DFT (r2SCAN) run on ordered Hf0.5Zr0.5Se2, 2D sheet, uniaxially strained by +3% along a shortest lattice vector finished: electron band mass = 0.37 m_e
DFT-PBE run on Sb3InSe2Te4, sheet, -0.75% uniaxial strain in its plane, at right angles to a shortest lattice vector finished: E_strained − E_unstrained = 0.268 meV/atom, 2D uniaxial stress σ (positive in tension) = -0.360 N/m
DFT (r2SCAN) run on Ba4BiSb (I4mm), (001) plane strained biaxially by -2% finished: E_strained − E_unstrained = 5.664 meV/atom, average of the two in-plane principal stresses (tension taken as positive) = -0.960 GPa
DFT-PBEsol run on CuCdGa4Bi4 (C222), external pressure of 4.5 GPa finished: atomic volume = 22.8 Å³ per atom